| crystal | space group | system | method | remark | result |
|---|---|---|---|---|---|
| lithium cesium molybdate | F-43m | - | r2SCAN+rVV10 | - | elastic shear modulus 14 GPa; elastic modulus (E) 37 GPa |
| La2Ir5Ga2 | R-3m | (0001) surface | r2SCAN | - | surface energy γ 1.73 J/m^2 |
| Co₂BeSi | Fm-3m | (210)-oriented surface | r2SCAN | - | electron work function 4.64 eV |
| La48Ni15N | Cm | - | r2SCAN | the magnetic order is undecided | largest atom-resolved magnetic moment 0.14 Bohr magnetons; magnetisation μ0M 0.00 T; spin polarization ratio at the Fermi energy (absolute value) 0.00 % |